Simulation summary

orthorhombic WMn (Cmmm, orthorhombic), (010) facet, 6.4 Å thick film / DFT-PBEsol / electronic density of states near the Fermi level (within about 0.2 eV): 1.129 states/eV per atom / spin polarization near the Fermi level: 13.72 % / largest atomic spin magnetic moment: 1.665 μB
hexagonal ordered Hf0.5Zr0.5N (P-6m2, hexagonal), (11-20) facet, 7.9 Å thick film / vdW-DF-cx / electronic density of states near the Fermi level (within about 0.2 eV): 0.526 states/eV per atom
Ni3Pd, thin film exposing the (111) face, thickness ≈ 8 Å, Au substituted for the outermost Ni / DFT-r2SCAN / electronic density of states near the Fermi level (within about 0.2 eV): 0.816 states/eV per atom / spin polarization near the Fermi level: -60.28 % / largest atomic spin magnetic moment: 0.853 μB
V2HfTa2C5 (Immm), (010) surface, 6.6 Å film / DFT-PBEsol / electronic density of states near the Fermi level (within about 0.2 eV): 0.332 states/eV per atom
MoC, (11-20) film, about 7 Å thick, with Ge for the outermost C / DFT-PBE / electronic density of states near the Fermi level (within about 0.2 eV): 0.600 states/eV per atom
CdSe (Fm-3m), (110) surface, 6.0 Å film / DFT (LDA) / electronic density of states near the Fermi level (within about 0.2 eV): 0.349 states/eV per atom
rhombohedral ZrNbC2 (R-3m, rhombohedral), (11-20) facet, 4.8 Å thick film / DFT-r2SCAN / electronic density of states near the Fermi level (within about 0.2 eV): 0.482 states/eV per atom
Ni4InSb (P-6m2), (11-20) surface, 6.3 Å film / DFT (LDA) / electronic density of states near the Fermi level (within about 0.2 eV): 0.839 states/eV per atom
tetragonal Cu2ZnPbS4 (I-4, tetragonal) / DFT-PBE / electronic density of states near the Fermi level (within about 0.2 eV): 0.358 states/eV per atom
rock-salt NbC, (001) facet, 8.9 Å thick film / DFT-PBEsol / electronic density of states near the Fermi level (within about 0.2 eV): 0.389 states/eV per atom
tetragonal Hf2RuNi (P4/mmm, tetragonal), (110) facet, 9.1 Å thick film / DFT-PBE / electronic density of states near the Fermi level (within about 0.2 eV): 0.827 states/eV per atom
hexagonal TaPbS2 (P63/mmc, hexagonal) / r²SCAN+SOC (remark: doubtful) / electronic density of states near the Fermi level (within about 0.2 eV): 0.406 states/eV per atom
theta-CuGa2, (001) facet, 11.5 Å thick film / PW91 / electronic density of states near the Fermi level (within about 0.2 eV): 0.394 states/eV per atom
TiB (Pnma), (001) surface, 4.5 Å film / revPBE / electronic density of states near the Fermi level (within about 0.2 eV): 0.992 states/eV per atom
tetragonal KIn2Ga2 (I4/mmm, tetragonal), (100) facet, 9.2 Å thick film / DFT-PBE (remark: doubtful) / electronic density of states near the Fermi level (within about 0.2 eV): 0.457 states/eV per atom
orthorhombic PdNiGe2 (Pmn21, orthorhombic), (100) facet, 7.0 Å thick film / DFT-r2SCAN / electronic density of states near the Fermi level (within about 0.2 eV): 0.400 states/eV per atom